B4 Nb3 (space group Immm), r2SCAN-relaxed structure, a < b < c by r2SCAN -> G/A (ballistic) across (111) 0.729 ×10¹⁵ S/m²
MAX-phase Ti2GaC, at the r2SCAN equilibrium geometry by r2SCAN -> G/A (ballistic) across (0001) 0.186 ×10¹⁵ S/m², G/A (ballistic) across (10-10) 0.539 ×10¹⁵ S/m², G/A (ballistic) across (11-20) 0.514 ×10¹⁵ S/m², G/A (ballistic) across (10-11) 0.532 ×10¹⁵ S/m²